Simulation summary

GaAs doped to 10^18.85 cm⁻³ with beryllium and grown at 900 °C with the anion chemical potential a fraction 0.5 of the way from the anion-poor to the anion-rich limit
functional: HSE (33% exact exchange) defect energies in mass action
log₁₀ of the hole density in cm⁻³: 18.85
log10 of the number of compensating elementary charges per cm³: 13.8
solid solubility as log10(atoms/cm³): 20.14
supersaturation expressed as a chemical potential difference: -0.619 eV

ZrVAs (I4/mmm)
functional: r²SCAN+rVV10
net magnetization: 0.00 μB per atom